{"formula": "dimer-reconstructed Si(100)-(2×1) surface with each dimer atom capped by one F", "case": "etch step (*Si)SiF3 → *SiF + SiF2(g) (SiF2 leaving; once the site has reacted with 2 F2; Ge in place of one of the site's Si neighbours), 1.18 nm² cell", "xc": "transition-state theory on rev-vdW-DF2//r2SCAN+rVV10", "remark": "r2SCAN+rVV10 missed its lab check on barriers; the products lie above the transition state", "decimal logarithm of the rate constant for surmounting the barrier (s⁻¹) at T = 25 °C": -20.7, "decimal logarithm of the rate constant for surmounting the barrier (s⁻¹) at T = 250 °C": -6.2, "decimal logarithm of the rate constant for surmounting the barrier (s⁻¹) at T = 600 °C": 1.6}
{"formula": "hydroxylated α-cristobalite SiO2(101) with 4.9 single silanols per nm²", "case": "reaction O-Hf(C5H5)(NMe2)2* + H2O → O-Hf(NMe2)2(OH)* + CpH (co-reactant's ligand exchange; following O-H* + HfCp(NMe2)3 → O-Hf(C5H5)(NMe2)2* + HNMe2; the grafted Hf is bonded to one O of the surface), 1.63 nm² cell", "xc": "transition-state theory on ωB97M-V//r2SCAN+rVV10", "remark": "r2SCAN+rVV10 missed its lab check on barriers; a higher saddle may lie on the way", "log10 k (s⁻¹) for barrier crossing from the adsorbed state, 300 °C": 4.0, "log10 k (s⁻¹) for barrier crossing from the adsorbed state, 400 °C": 5.4}
{"formula": "otherwise clean Si(001)-2×1", "case": "reaction F* + H* → HF(g) (recombinative desorption) at the two atoms of one dimer (Si-F and Ge-H), 2.36 nm² cell", "xc": "transition-state theory on RPBE//r2SCAN+rVV10", "remark": "r2SCAN+rVV10 missed its lab check on barriers; the products lie above the transition state", "barrier-crossing rate constant at 400 °C expressed as log10(k/s⁻¹)": -3.0, "barrier-crossing rate constant at 600 °C expressed as log10(k/s⁻¹)": 0.7, "barrier-crossing rate constant at 800 °C expressed as log10(k/s⁻¹)": 3.1, "barrier-crossing rate constant at 1000 °C expressed as log10(k/s⁻¹)": 4.7}